Simulation summary

1. Na2AgPaBr8 [P2/m]: r2SCAN+SOC hole-band spin splitting 0.00 meV, valence-band spin-splitting constant 0.00 eV Å, CB spin splitting 0.00 meV, conduction band spin splitting parameter α_c 0.00 eV Å